Computed values

* β-tin monosulfide: HSE06 calculated band gap 0.56 eV; vs lab value: SnS (herzenbergite, Pnma): band gap = 1.1 eV (indirect)
* Cl6 Co1 H8 N2 [I4/m, tetragonal]: r2SCAN+rVV10 calculated band gap 0.56 eV